Calculated properties

[SCAN] Pb4Hf2TiSnO12 (space group Imm2) (remark: doubtful: it includes the strain energy of another functional's geometry): enthalpy of mixing ΔH_mix from the Amm2 end members Pb2HfTiO6 and Pb2HfSnO6 = -1.601 meV per atom